Compound  Space group  System  Method  Remark  Result  lab value
tetragonal WSi2  I4/mmm, no. 139  neutral Si-site vacancy (V_Si), 27-atom cell, W-rich growth conditions  PET-OMAD-S (machine-learned potential)  -  formation energy 1.65 eV  -
Y3Sc2InN6  Pm  neutral Sc-on-Y antisite (site 3 of 3), 24-atom cell  HSEsol  -  calculated largest gap near EF 1.554 eV; calculated occupied-unoccupied gap 1.554 eV  -
ordered K2.5Na0.5Sb  P3m1, no. 156  -  DFT (LDA)  -  average electron effective mass 0.11 m_e  -
GaTi2As3 (11-20)  P-6m2, no. 187  5.4 Å thick  DFT (r2SCAN)  doubtful: it includes the strain energy of another functional's geometry  surface energy σ 0.89 J/m^2  -
WTaS3Te  P3m1, no. 156  neutral W-site vacancy (V_W), vs. pure elements, 24 atoms/cell  optB88-vdW  doubtful: it includes the strain energy of another functional's geometry  formation energy 2.62 eV  -
rocksalt BaO (001)  -  8.2 Å thick  DFT (LDA)  doubtful: it includes the strain energy of another functional's geometry  surface energy σ 0.51 J/m^2  -
ordered PbZr0.5Ti0.5O3 (010)  Amm2, no. 38  16.1 Å thick  DFT (PBE)  -  average nearest-neighbor distance 2.029 Å; film thickness t from the outermost nuclear positions 15.61 Å; shortest interatomic distance 1.745 Å  -
InZr2C MAX phase  -  neutral Zr self-interstitial (Zr_i), simulation box of 32 atoms  DFT (PBEsol)  -  maximum host-atom displacement Δr_max 1.766 Å  -
AgIO3  P63  W substituting for I, 16.7% W  DFT (r2SCAN)  -  average distance from the dopant site to its 3 nearest neighbors 1.777 Å; change in average atomic volume -5.183 %  -
ordered HfS0.5Se0.5Te  Cm, no. 8  sheet, 1L nanosheet  PBE+D3(BJ)  -  workfunction 4.82 eV  -
AlY2Si2 (100)  Immm, no. 71  8.1 Å thick  PW91  -  workfunction 3.64 eV  -
GeSb2Se2Te2  -  neutral Ge-site vacancy (V_Ge) in a sheet, simulation box of 28 atoms  hybrid DFT (HSE06)  doubtful  ionization energy 6.19 eV  -
ordered Sb2Se0.5Te2.5  P1, no. 1  neutral Se self-interstitial (Se_i), simulation box of 30 atoms  PBE0  -  calculated largest gap near EF 0.982 eV; calculated occupied-unoccupied gap 0.982 eV  -
half-Heusler NiTiSi (110)  -  5.9 Å thick  DFT (PBEsol)  -  workfunction 4.24 eV  -
dhcp Al (10-10)  -  7.4 Å thick  DFT (LDA)  -  surface energy σ 1.07 J/m^2  Al (Fm-3m): mean surface energy = 1.08 J/m² (polycrystal)
Pt5Pd3Ge4Si4  Cm, no. 8  -  PET-OMAD-S (machine-learned potential)  -  enthalpy of formation -0.62 eV atom⁻¹  -
AlBN2  P3m1, no. 156  neutral H in an interstitial position (H_i), 36-atom supercell at -1% (0001) epitaxial strain  PBE0@PBE  -  calculated occupied-unoccupied gap 2.409 eV; total spin magnetic moment of the cell 1 μ_B; largest single-site spin moment (m_max) 0.125 μ_B  -
Co2HfSi2  I4/mmm  (100) surface, 7.4 Å film  PET-OMat-S (machine-learned potential)  -  surface energy σ 2.45 J/m^2  -
orthorhombic PtSi  Pnma  Ni substituting for Pt, 1 in 16  DFT (PBE)  -  electronic DOS in a window of about ±0.4 eV centered on the Fermi energy 0.257 states/eV per atom  -
ordered W0.6Mo0.4Si2  C2/m, no. 12  -  PW91  doubtful: it includes the strain energy of another functional's geometry  enthalpy of formation -0.34 eV atom⁻¹  -
cubic CoGe  -  neutral Ge-site vacancy (V_Ge), 32-atom cell, Co-rich growth conditions  DFT (PBEsol)  -  formation energy 1.46 eV  -
sinoite (Si2N2O)  -  neutral Si-site vacancy (V_Si), simulation box of 30 atoms  DFT (PBEsol)  -  mean outward NN displacement Δr around the defect 0.087 Å; maximum host-atom displacement Δr_max 0.237 Å  -
ZrS3  P2_1/m, no. 11  vanadium-for-Zr substitution, 25% V doping, +2% biaxial strain in the (001) plane  rVV10  -  a 5.290 Å; lattice constant b 3.746 Å; c-axis lattice parameter 8.804 Å; average distance from the dopant site to its 8 nearest neighbors 2.577 Å; change in average atomic volume -1.448 %  -
CdGeO3  R-3c  Si substituting for Ge, 1 in 8  DFT (r2SCAN)  -  a 5.249 Å; c-axis lattice parameter 12.86 Å; average distance from the dopant site to its 6 nearest neighbors 1.831 Å; change in average atomic volume -1.407 %  -
ordered W0.5Mo0.5Se1.5Te0.25S0.25  P3m1, no. 156  -  GLLB-SC  -  average electron effective mass 0.68 m_e  -
PbSnBa2O6 (100)  I4/m, no. 87  8.9 Å thick  DFT (PBEsol)  -  calculated minimum direct energy gap 0.630 eV  -
InNiPdSb  Pmn2_1, no. 31  -  DFT (PBEsol)  -  enthalpy of formation -0.33 eV atom⁻¹  -
BiSb3Se2Te4  -  neutral antisite Sb on the Te sublattice (Sb_Te) (site 1 of 4) in a sheet, simulation box of 20 atoms  DFT (PBE)  doubtful  workfunction 5.06 eV  -
Mo3ReTe8  Pmm2  -  r2SCAN+rVV10  -  enthalpy of formation -0.19 eV atom⁻¹  -
Al4Ni3 (001)  C2/m, no. 12  13.6 Å thick  DFT (LDA)  -  workfunction 4.60 eV  -
BaCP2 (10-10)  R-3m, no. 166  9.0 Å thick  DFT (LDA)  -  calculated minimum direct energy gap 1.009 eV  -
purple plague (AuAl2)  Fm-3m  (111) surface, 3.5 Å film  DFT (r2SCAN)  -  average nearest-neighbor distance 2.510 Å; film thickness t from the outermost nuclear positions 1.056 Å; shortest interatomic distance 2.510 Å  -